A Zn atom (neighbours O at 1.84, 1.87 and 2.16 Å; nearest metal Zn at 2.81 Å; 2.08 Å from the defect) at an O vacancy (charge +1; the missing O was bonded to 1 In and 3 Zn; nearest metals Zn at 1.5 Å, Zn at 2.1 Å, In at 2.5 Å, Zn at 3.5 Å and Ga at 3.6 Å) in a-In–Ga–Zn–O with cation ratio In:Ga:Zn = 2:1:2 was studied in DFT-r2SCAN (remark: not checked against measurements; a learned potential made the glass; it may ionize in a larger cell; the isotropic part lacks core polarization; this form is never the stable one in HSE06), where its isotropic ⁶⁷Zn hyperfine coupling equals 66.6 MHz, its principal ⁶⁷Zn hyperfine value (smallest in size) equals 57.8 MHz, its principal ⁶⁷Zn hyperfine value (middle in size) equals 63.5 MHz and its principal ⁶⁷Zn hyperfine value (largest in size) equals 78.5 MHz. the gas-phase reaction Hf(CH3O)(MeCp)2(CH3) + Si(OH)(NH2)3 → Hf(OSi(NH2)3)(MeCp)2(CH3) + CH3OH (second reactant: a molecular model of a silanol on nitride; surface modeled: silicon nitride) was studied in transition-state theory with Eckart tunneling on ωB97M-V//ωB97X-D3(BJ) (remark: not checked against measurements; overstated, as the saddle lies below the reactants), where its log10 of the reaction probability per collision (100 °C, high-pressure limit) equals -6.6, its log10 of the reaction probability per collision (200 °C, high-pressure limit) equals -6.9, its log10 of the reaction probability per collision (300 °C, high-pressure limit) equals -7.1 and its log10 of the reaction probability per collision (400 °C, high-pressure limit) equals -7.3. Within r2SCAN+rVV10//rev-vdW-DF2, a Rh2Si(001) slab (Pnma, No. 62) (outer planes as cut: Rh/Si/Rh/Rh at depths of 0.0/0.3/0.9/1.7 Å, axes: 5.5 × 3.9 × 7.4 Å) (remark: not checked against measurements) is found to have a surface energy of 2.65 J/m2. Sn-for-Se substitution in a freestanding 1T-phase SnSe2 monolayer was studied in dielectric-dependent range-separated hybrid r2SCAN (remark: the same atoms are lower as another defect; such values missed their lab check), where its transition level above valence band (+2/+1) equals 0.63 eV, its transition level below conduction band (+2/+1) equals 1.74 eV and its transition level relative to the vacuum level (+2/+1) equals -6.42 eV. wurtzite Al0.75Sc0.25N with Ga on 33.3% of the cation sites (stress-free, one quasi-random Al20Ga16Sc12N48 cell) was studied in DFT (LDA), where its longitudinal sound speed along c at open circuit equals 8.15 km/s. Co(PF3)2* → Co(PF3)* + PF3* on Si-terminated CoSi2(111) was studied in r2SCAN+rVV10//rev-vdW-DF2 (remark: this method puts whole depositions too far uphill), where its reaction energy (each species adsorbed separately) equals -0.80 eV. an isolated H⁰–Mo⁰ atom pair (head-on impact, CM-frame energies, lowest electronic state obtained) was studied in scalar-relativistic LDA (remark: not checked against measurements), where its distance of closest approach (at 1000 eV) equals 0.1849 Å and its distance of closest approach (at 3000 eV) equals 0.0986 Å. A Zn atom (bonded to 4 O; to 5 O without the defect; 2.50 Å from the defect) at an O vacancy holding one H (charge +1; as H on metal; the missing O was bonded to 1 In, 1 Ga and 2 Zn; nearest metals Ga at 1.9 Å, Zn at 2.1 Å, Zn at 2.5 Å, In at 2.6 Å and Ga at 3.5 Å) in InGaZnO4 (amorphous, quench rate = 3 K/ps) was studied in DFT-r2SCAN (remark: not checked against measurements; a learned potential made the glass; without the cell's charged background, about 0.2 eV higher per unit of positive charge; with the core hole its sign may differ), where its initial-state Zn 1s binding-energy shift (relative to its element's mean in the defect-free film) equals 0.12 eV and its initial-state Zn 1s binding-energy shift (relative to the same atom without the defect) equals 0.28 eV. Within rev-vdW-DF2//r2SCAN+rVV10, the reaction O-H* + SiMe3(NMe2) → O-SiMe3* + HNMe2 (first ligand exchange) on Si(111), with one OH on each top Si atom (1.15 nm² slab cell) (remark: r2SCAN+rVV10 missed its lab check on barriers) is found to have an activation barrier (from the adsorbed state) of 0.48 eV, a transition-state energy (relative to the separated reactants) of -0.24 eV, a reverse barrier (from the adsorbed products) of 0.93 eV and an overall barrier (largest rise from any state to a later one, desorption included) of 0.50 eV. Within ωB97X-D3(BJ), gaseous Ru(C6H6)(chd) (name: (benzene)(1,3-cyclohexadiene)ruthenium) is found to have a shortest Ru-C distance (center to ligand) of 2.115 Å, a longest Ru-C distance (center to ligand) of 2.222 Å and a C6H6-Ru-chd angle of 176 degrees. The point defect Si_{O} in bixbyite Dy2O3 (μ_i = μ_i(pure element) for every species) was studied in r2SCAN with HSE06 band edges (remark: an unsure finite-size correction; the guest's 4f shell is frozen; not checked against measurements), where its formation energy with Fermi level in mid gap equals 6.14 eV and its most stable charge with Fermi level in mid gap equals 4 e. the electron-induced loss of a singly charged hydrogen cation from gas-phase AlH(NCO) leaving neutral Al(NCO) and 2 free electrons was studied in PBE0-D3(BJ)//ωB97X-D3(BJ) (remark: not checked against measurements), where its thermochemical threshold energy at 0 K equals 15.25 eV.